hybrid DFT (HSE06) gives the F–B complex (FO–BMg) in periclase (magnesium monoxide) (charge +1, spin 1/2, about Cs symmetry, nucleus: Mg with 6 O at 2.04 to 2.11 Å and 1 B at 2.54 Å, 2.54 Å from the atom with the most spin, mean of 2 alike) a ²⁵Mg NQCC of -1.38 MHz, a quadrupole asymmetry parameter of 0.23, a spin density integrated over the atom's Voronoi cell of 0.006 electrons and an atomic s spin population ρs (PAW sphere) of 0.002 electrons.